Computed values

Crystal; Space group; Theory; Result
Ag1 F6 Zn1; P-31c, trigonal; DFT-r2SCAN; "number of 4d electrons per silver atom in filled states 8.6; Ag 4d-band center vs. VBM (occupied states) -4.74 eV; number of 3d electrons per zinc atom in filled states 9.8; Zn 3d-band center vs. VBM (occupied states) -3.98 eV; number of 2p electrons per fluorine atom in filled states 5.6; F 2p-band center vs. VBM (occupied states) -2.84 eV"
La3 S8 Tl3 U1; R-3m, rhombohedral; r2SCAN+rVV10; "E above hull 65 meV/atom; atomisation energy per atom 5.08 eV atom⁻¹; calculated density 5.58 g/cc; SOC-corrected formation energy -1.694 eV atom⁻¹"
Nb2 V1 W1; P4/mmm, tetragonal; DFT-r2SCAN; density of electronic states at εF 0.82 per eV per atom
Ba1 Ca1 Cu2 Zn2; P-3m1, trigonal; DFT-r2SCAN; "mean Bader basin volume V_Bader of Ba 30.0 Å³; mean Bader basin volume V_Bader of Ca 13.8 Å³; mean Bader basin volume V_Bader of Cu 23.9 Å³; mean Bader basin volume V_Bader of Zn 23.6 Å³"